DFT results

1. diamond-cubic germanium (Fd-3m), P_{Ge}-H_{i} associate, using measured cell parameters, net charge 0: r2SCAN (remark: such values missed their lab check; one k-point can split like atoms by about 0.3 eV) initial-state Ge 2p binding-energy shift from the perfect crystal (one atom 6.2 Å from the defect's centre) -0.12 eV
2. rutile germanium dioxide, F_{O}, in the q = +1 charge state: r2SCAN (remark: such values missed their lab check) initial-state Ge 2p binding-energy shift from the perfect crystal (mean over 2 atoms 2.0 Å from the defect's centre) 0.72 eV, initial-state Ge 2p binding-energy shift from the perfect crystal (one atom 2.1 Å from the defect's centre) 0.57 eV, initial-state O 1s binding-energy shift from the perfect crystal (one atom 2.4 Å from the defect's centre) 0.70 eV, initial-state O 1s binding-energy shift from the perfect crystal (mean over 4 atoms 2.6 Å from the defect's centre) 0.42 eV, initial-state O 1s binding-energy shift from the perfect crystal (mean over 4 atoms 2.7 Å from the defect's centre) 0.43 eV, initial-state O 1s binding-energy shift from the perfect crystal (mean over 2 atoms 2.9 Å from the defect's centre) 0.37 eV